DFT results

gaseous MoS3 (name: molybdenum trisulfide) was studied in PBE0-D3(BJ)//ωB97X-D3(BJ) (remark: not checked against measurements; the double hybrid and the other functionals disagree), where its adiabatic ionization energy (the cation is rearranged) equals 8.35 eV.
Within CCSD(T)//ωB97X-D3(BJ), gaseous SeH(OtBu) (name: (tert-butoxo)hydridoselenium) (remark: not checked against measurements; the ion is at best metastable) is found to have an adiabatic ionization energy of 8.32 eV.
Within ωB97M-V//ωB97X-D3(BJ), gaseous CHFCN (remark: not checked against measurements) is found to have an adiabatic ionization energy of 9.80 eV.
Within PBE0-D3(BJ)//ωB97X-D3(BJ), gaseous TiI (name: titanium monoiodide) (remark: not checked against measurements) is found to have an adiabatic ionization energy of 6.86 eV and an adiabatic electron affinity of 1.11 eV.
Within ωB97M-V//ωB97X-D3(BJ), gaseous C7H8N (SMILES Cc1ccc([NH])cc1) (remark: not checked against measurements) is found to have an adiabatic ionization energy of 7.55 eV.
gaseous NHI (name: hydridoiodonitrogen) was studied in ωB97M-V//ωB97X-D3(BJ) (remark: not checked against measurements; a ground state's spin is unsure), where its adiabatic ionization energy equals 9.57 eV.
gaseous TiI3 (name: titanium triiodide) was studied in ωB97M-V//ωB97X-D3(BJ) (remark: not checked against measurements; unsure, as CCSD(T) disagrees), where its adiabatic ionization energy equals 8.62 eV and its adiabatic electron affinity equals 2.84 eV.
gaseous SeMe(iPr) (name: isopropyl(methyl)selenium) was studied in ωB97M-V//ωB97X-D3(BJ) (remark: not checked against measurements), where its adiabatic ionization energy equals 8.01 eV.